formula & symmetry & system & functional & remark & result \\
\hline
Sc$_{2}$SeO$_{5}$ & Aem2 & - & rVV10 & - & computed lowest direct bandgap 3.341 eV \\
Hf$_{2}$ZrTiO$_{8}$ & Pm & - & hybrid DFT (HSE06) & - & computed lowest direct bandgap 5.274 eV \\
Ruddlesden-Popper Ba$_{2}$ZrO$_{4}$ & I4/mmm & +3% uniaxial strain along [001], other dimensions held & DFT (PBEsol) & - & computed lowest direct bandgap 3.235 eV \\
SiH$_{4}$ & C2/c & - & SCAN & - & computed lowest direct bandgap 7.132 eV \\
Ga$_{6}$NP$_{5}$ & P3m1 & -1% biaxial strain in the (0001) plane & hybrid DFT (HSE06) & - & computed lowest direct bandgap 0.388 eV \\
ScSbGa$_{2}$O$_{6}$ & R3 & - & hybrid DFT (HSE06) & - & computed lowest direct bandgap 4.013 eV \\
Ba$_{2}$SnO$_{2}$Se$_{2}$ & P2$_{1}$/m & - & HSEsol & - & computed lowest direct bandgap 2.545 eV; median photon energy of the optical transitions 6.798 eV \\
Pb$_{5}$S$_{2}$SeTe$_{2}$ & I4mm & at 0.5 GPa & hybrid DFT (HSE06) & - & computed lowest direct bandgap 0.896 eV \\
Cs$_{2}$PbF$_{2}$Br$_{4}$ & C2/m & - & hybrid DFT (HSE06) & - & computed lowest direct bandgap 2.393 eV \\
Rb$_{2}$KCu$_{3}$As$_{2}$ & R$\bar{3}$m & - & DFT (r2SCAN) & - & computed lowest direct bandgap 1.627 eV \\
InTaP2O8 & C2/m & - & r2SCANh & - & computed lowest direct bandgap 3.921 eV; median photon energy of the optical transitions 9.033 eV \\
C$_{2}$H$_{3}$CuClN & P2$_{1}$/m & - & HSE06+D3(BJ) & - & computed lowest direct bandgap 4.066 eV; median photon energy of the optical transitions 10.03 eV \\
In$_{5}$Ga$_{3}$Te$_{4}$Se$_{4}$ & P3m1 & - & vdW-DF-C09 & doubtful: the gap is so narrow that the bands may be crossed or inverted & computed lowest direct bandgap 0.126 eV \\
CB4Cl6O & R3m & at 1.5 GPa & HSE06+D3 & - & computed lowest direct bandgap 5.372 eV \\
Ti4S2Te3Se3 & Pm & - & hybrid DFT (HSE06) & - & computed lowest direct bandgap 0.550 eV \\
C2ClNO & P-1 & - & GW (G0W0 from r2SCAN) & - & computed lowest direct bandgap 6.851 eV \\